Calculated properties

PBE+U run on KLiMnO₃ (Cmcm) finished: net magnetic moment = 0.00 μB per atom
DFT (PBEsol) run on Fe₅ZnO₈ (F4̄3m) (remark: not the ground state) finished: net magnetic moment = 0.57 μB per atom [measured: Zn0.5Fe2.5O4 (alloy, spinel, Fd-3m): saturation moment per atom = 0.829 μB]
DFT (PBEsol) run on ordered Co₃Ga₀.₅Al₀.₅ (P4/mmm), at 1.5 GPa finished: net magnetic moment = 0.96 μB per atom
rev-vdW-DF2 run on Mn5FeSn2 (Amm2), +2.4% biaxial strain in the (010) plane, other dimensions held finished: net magnetic moment = 1.36 μB per atom
PBE+U run on Ag₂MnO₃ (Cmc2₁) finished: net magnetic moment = 0.50 μB per atom
DFT (PBE) run on LaCeH₆ (R3̄m), +1.5% biaxial strain in the (11-20) plane finished: net magnetic moment = 0.13 μB per atom
r2SCAN meta-GGA run on YScFe₄ (F4̄3m), -1.5% biaxial strain in the (001) plane finished: net magnetic moment = 1.11 μB per atom
vdW-DF-cx run on MoTiTe4 (P4/mmm), +0.75% biaxial strain in the (001) plane finished: net magnetic moment = 0.37 μB per atom
PBE+U run on LiCrAsO4 (Pnma) finished: net magnetic moment = 0.00 μB per atom
HSEsol run on Li₂FeTe₂ (P4̄m2), +1% biaxial strain in the (001) plane (remark: not the ground state) finished: net magnetic moment = 0.80 μB per atom
HSE06 hybrid DFT run on SrTi₂HfO₆ (R32), at 6 GPa finished: net magnetic moment = 0.20 μB per atom
r2SCAN meta-GGA run on K₂Mn₃GaO₈ (C2/m) finished: net magnetic moment = 0.71 μB per atom